compound & symmetry & system & theory & theoretical Eg [eV] & observed \\
\hline
chalcostibite-type CuSbSe₂ & - & (010) plane strained biaxially by -3%, remaining dimensions unchanged & HSE06+D3(BJ) & 1.24 & unstrained CuSbSe2 (Pnma): band gap 1.09 eV (approximate value) \\
ordered Mg₀.₅Zn₀.₅O & P4̄m2 & under an applied pressure of 10 GPa & LDA & 2.07 & Mg0.5Zn0.5O (alloy): band gap 4.5 eV (film) \\
ordered Ga₀.₇₅Al₀.₂₅P & Amm2 & (001) plane strained biaxially by +1.5%, remaining dimensions unchanged & PBE0@PBE & 2.80 & - \\
ordered Zr₀.₅Ti₀.₅N & P2/m & - & r2SCAN & 0.00 & - \\